compound  space group  system  functional  remark  result
atomic C adsorbed on Si-terminated tetragonal WSi2(112) precovered with 9.6 CO per nm²  -  1.24 nm² cell  rev-vdW-DF2  the surface itself rearranges; the layer rearranges into a lower form than its reference; an adsorbed state may be short-lived; the layer has a lower arrangement that the search missed; the search may have missed a lower arrangement of the layer; may include a further rebuilding of the surface; the layer is metastable  minimum adsorbate–surface C–Si distance 1.80 angstrom
a-In₂O₃  -  O atom (bonded to 4 In at 2.10 to 2.31 Å) (the lower in coupling of 2 such), quenched, defect-free, sample ID 5  HSE06 on r2SCAN geometries  such values missed their lab check; a learned potential made the glass  electric quadrupole coupling constant C_Q of the O-17 nucleus 2.62 MHz
AlH3(N(CH3)3) adsorbed on Al/Ni-terminated NiAl(110) precovered with 3.0 Me-amd per nm²  -  1.64 nm² cell, Me-amd: N,N'-dimethylacetamidinate  RPBE//rev-vdW-DF2  a rough estimate, and no saddle  barrier to passage of the molecule through the surface layer, measured from the gas phase 2.51 eV
Ga at the Si site near the Si₃N₄-on-Al₀.₂₅Ga₀.₇₅N polar-face interfaces  -  5.0 Å into the amorphous Si3N4 from interface 2, the N face, (000-1), of Al0.25Ga0.75N against Si3N4, at a site bonded to 4 N  r2SCAN meta-GGA  one site in one model; shallow levels aren't counted  preferred charge state in the p-type limit (Fermi level at the Al₀.₂₅Ga₀.₇₅N VBM) 0.00 e; lowest-energy charge state with the Fermi level at the Al₀.₂₅Ga₀.₇₅N CBM -1 e
C  #227  tungsten on a lattice site (WC), charge -1, spin 1/2, about D2d symmetry, nucleus: C with 3 C at 1.50 Å and 1 W at 1.86 Å, 1.86 Å from the atom with the most spin, mean of 4 alike  r2SCAN on HSE06 geometries  in a test radical the isotropic part was over 25% off the all-electron value  A_iso(¹³C) -12.5 MHz; anisotropic ¹³C HFC A_aniso (A∥ = A_iso + 2A_aniso) 0.77 MHz
cubic BAs  F-43m  C on As's site next to a vacancy of B, in its lowest form at each charge  r2SCAN meta-GGA  not checked against measurements  V_rel (q = -2, E_F = VBM) -12.6 Å^3; ΔV_rel (q = -2, E_F = E_C) -10.3 Å^3; minimum dE_f/dε over defect orientations for biaxial tensile strain in the (001) plane, q = -2, E_F at the VBM 146 meV/%; upper bound over defect orientations of the formation energy change per unit tensile biaxial strain in the (001) plane, charge -2, Fermi level at VBM 219 meV/%; dE_f/dε for uniaxial stress ∥ [110] (ε > 0 in tension, q = -2, E_F = E_VBM, min. over orientations) 34 meV/%; strain coefficient of the formation energy (tension positive) for uniaxial loading along [110] with free lateral relaxation, most positive over orientations, charge -2, Fermi level at E_V 181 meV/%
gas-phase oxygen atom transfer reaction RhH(CO)₃ + N₂O → RhH(O)(CO)₃ + N₂  -  -  ωB97M-V//ωB97X-D3(BJ)  this method missed its lab check on activation energies; part of the path wasn't followed, so the barrier may be higher; a far lower saddle may exist  activation enthalpy ΔH‡ at 298 K for the singlet pathway from isolated reactants 192.6 kJ mol⁻¹
amorphous indium-zinc oxide (1:3 In:Zn)  -  Zn atom (bonded to 4 O; 2.49 Å from the defect) at interstitial H (charge +1; as a hydroxyl; nearest metals Zn at 2.3 Å, Zn at 2.5 Å, Zn at 2.5 Å, Zn at 2.5 Å and In at 2.6 Å)  LAK on r2SCAN geometries  such values missed their lab check; a learned potential made the glass  ⁶⁷Zn NMR quadrupolar coupling parameter C_Q -15.7 MHz
Ru(0001) with 0.25 ML of O in hcp hollows, (2×2)  -  band of the C-C stretch of CH bonded to two C and Pt (mixed with the bend of CH bonded to two C and Pt; C-C stretch of CH3 bonded to C; the 3rd highest in wavenumber of 3 such; one mode per cell) at the reacting site after the step Pt(MeCp)Me3 → Pt(MeCp)Me2* + Me*, slab model with a cell area of 1.0 nm²  DFT (PBEsol)  the product may have lower forms  average length of the bonds undergoing the stretching vibration 1.427 angstrom
Mo  #229  palladium impurity atom on the (110) facet, (5 4 1̄) vicinal without reconstruction, Pd adatoms on 11.5 Å wide terraces separated by steps running along [11̄1], Pd–Pd spacing 8.1 Å parallel to the steps  DFT (PBEsol)  -  Δz above the unrelaxed top layer of the terrace 1.84 angstrom; nearest Pd–Mo separation 2.53 angstrom
amorphous In-Ga-Zn-O (In:Ga:Zn = 2:1:3)  -  O atom (bonded to 2 Ga and 2 Zn; 2.73 Å from the defect) at interstitial H (charge +1; as a hydroxyl; nearest metals Ga at 2.2 Å, Zn at 2.4 Å, Zn at 2.6 Å, Ga at 2.9 Å and In at 2.9 Å)  LAK on r2SCAN geometries  such values missed their lab check; a learned potential made the glass  electric quadrupole coupling constant C_Q of the O-17 nucleus -2.95 MHz
reaction Cu(P(CH3)3)(acac)* → Cu(P(CH3)3)* + acac* on Al-terminated θ-CuAl2(001) precovered with 16.4 H per nm²  -  1.83 nm² cell, acac: acetylacetonate  r2SCAN+rVV10//rev-vdW-DF2  the same calculation in rev-vdW-DF2 missed its lab check on clean surfaces' barriers; the surface itself rearranges; a bond is so stretched that an adsorbate may be little more than its pieces; the layer rearranges into a higher form than its reference, and a lower one may exist; an adsorbed state may be short-lived; it may split as it lands; may include a further rebuilding of the surface; further bonds break past the saddle  forward activation barrier from the adsorbed reactant 0.16 eV